Computed values

Calculations on Hg substituting for Al in alpha-Al2O3 (charge +1, spin 1, about C3 symmetry, nucleus: Al with 6 O at 1.82 to 1.97 Å, 2.9 Å from the atom with the most spin, mean of 3 alike) with DD-PBE0 on HSE06 geometries yield a quadrupole coupling eQVzz/h of ²⁷Al of -3.02 MHz and a net spin on the atom (in its Voronoi cell) of -0.005 electrons.

With rev-vdW-DF2, we obtain for the reaction MoCp(CO)2(NO)* + O* → MoCp(CO)(NO)* + CO2* on Mo(110) precovered with 11.4 O per nm² (1.75 nm² cell) (remark: this method missed its lab check on clean surfaces' barriers; the layer rearranges into a higher form than its reference, and a lower one may exist; the layer rearranges into a lower form than its reference; the layer has a lower arrangement that the search missed) an activation barrier from the separately adsorbed reactants of 2.15 eV.

With PBE0-D3(BJ)//ωB97X-D3(BJ), we obtain for the ligand-exchange pathway from PtF6 + BCl3 to PtClF5 + BCl2F in the gas phase (remark: not checked against measurements; strong spin-orbit coupling is left out) a reaction enthalpy at 298 K of -137.6 kJ/mol.

With LAK on r2SCAN geometries, we obtain for an O atom (bonded to 3 In and 1 Ga at 1.93 to 2.46 Å) in amorphous In-Ga oxide (In:Ga = 3:1) (defect-free, quenched sample 6) (remark: such values missed their lab check; a learned potential made the glass; the sign means little, as η is near 1) a quadrupole coupling C_Q of ¹⁷O of -2.88 MHz.